Simulation summary

Within r²SCAN, an O atom (neighbours Ga at 1.90 Å (which has 4 O), In at 2.10 Å (4 O), In at 2.11 Å (4 O); 2.5 Å from the defect) at an O vacancy holding one H (charge +1; as H on metal; the missing O was bonded to 2 In and 1 Ga; nearest metals Ga at 1.9 Å, In at 2.1 Å, In at 2.5 Å, Ga at 3.3 Å and In at 3.7 Å) in amorphous InGaZnO4 of low density (4.75 g/cm³) (remark: not checked against measurements; a learned potential made the glass; without the cell's charged background, about 0.2 eV higher per unit of positive charge; with the core hole its sign may differ) is found to have an initial-state contribution to the O 1s binding energy shift from the average over O atoms in the defect-free film of 0.76 eV and an initial-state oxygen 1s core-electron binding energy minus that of the same atom without the defect of 0.69 eV.